monoclinic Ti$_2$Ga$_2$O$_7$ (P2$_1$/c, #14), (010) slab, slab thickness = 4.9 Å by HSEsol → electron affinity 3.63 eV
cubic Laves phase Al$_2$Tb by HSE06 → density of states within about 0.4 eV of the Fermi level 1.193 states/eV per atom, spin polarisation near the Fermi level -75.76 %, largest spin moment on one atom 6.697 μB
tetragonal Ga$_2$Pt$_9$Cr (P4/mmm, #123), Cd$_\text{Ga}$ defect, 1 out of 8 by r2SCAN → substitution energy 0.78 eV
monoclinic NiVGe (P2$_1$/m, #11), (010) slab, slab thickness = 10.1 Å by LDA → density of states within about 0.2 eV of the Fermi level 0.789 states/eV per atom
triclinic Pb$_8$S$_4$SeTe$_3$ (P$\bar{1}$, #2), neutral V$_\text{Pb}$ defect (site 3 of 4), 32-atom host supercell, chemical potentials taken from the elemental phases by r²SCAN+rVV10 (remark: doubtful: it includes the strain energy of another functional's geometry) → formation energy 2.56 eV
rhombohedral ZnAgAu$_2$ (R$\bar{3}$m, #166), (10$\bar{1}$0) slab, slab thickness = 8.4 Å by PBEsol (remark: doubtful: the cells may differ in a second way, such as a distortion that only some of them made, so their differences needn't come from the stated change) → surface energy 1.04 J/m²
monoclinic Ta$_2$ZrC$_3$ (C2/c, #15) by HSE06 → computed band gap 0.00 eV
trigonal Al$_4$Ga$_2$N$_3$As$_3$ (P3m1, #156) by TASK → density of states within about 0.4 eV of the Fermi level 0.037 states/eV per atom
orthorhombic Ga$_5$N$_3$SeS$_2$ (Pmm2, #25) by PET-OMAD-S (machine-learned potential) → shear modulus (Hill average) 58.00 GPa, Young's modulus (Hill average) 145.2 GPa, highest zone-centre vibration of the computed cell 609.0 cm⁻¹, energy of mixing from Ga5N3Se3 and Ga5N3S3 in the Pmm2 structure -17.41 meV/atom, Poisson's ratio (Hill average) 0.252, longitudinal speed of sound in a polycrystal 5.763 km/s
Au3Cu (Pm-3m), Pb substituting for Au, 1 in 24 by HISS → density of states within about 0.4 eV of the Fermi level 0.239 states/eV per atom
tetragonal Ga$_4$Co$_5$Cr (P4/mmm, #123), (110) slab, slab thickness = 8.0 Å by optPBE-vdW → computed band gap 0.00 eV
tetragonal Li$_2$O (P4$_2$/mnm, #136), (001) slab, slab thickness = 9.2 Å by r2SCAN → electron affinity 1.44 eV
In4GaAs5 (I-4) by r2SCAN → lattice constant a 9.511 Å, lattice constant c 6.021 Å
V4CrMn (P4/mmm) by r2SCAN → volume 12.3 Å³ per atom
monoclinic PbSeO$_4$ (P2$_1$/c, #14), (001) slab, slab thickness = 3.5 Å by PBEsol → electron affinity 3.46 eV
orthorhombic Ir$_2$Si (Pnma, #62), Mn$_\text{Si}$ defect, 1 out of 8 by PBEsol → density of states within about 0.4 eV of the Fermi level 0.538 states/eV per atom, spin polarisation near the Fermi level 10.80 %, net spin moment of the cell 2.836 μB, largest spin moment on one atom 2.679 μB